Calculated properties

compound  symmetry  system  theory  calculated bandgap energy [eV]
Ti2YScO6  P3m1  at 1.5 GPa  SCAN  0.00